Calculated properties

When ordered Hf₀.₂₅Zr₀.₇₅B (Cm) is calculated with r²SCAN+SOC (remark: doubtful: it includes the strain energy of another functional's geometry), the ΔH_mix relative to HfB (Cmcm) and ZrB (Cmcm) is 3.084 meV per atom. We ran PET-MAD-S 1.6 (machine-learned potential) on ordered Si₀.₅Ge₀.₅ (Pmma) and found that its mean atomic volume is 21.4 Å^3/atom.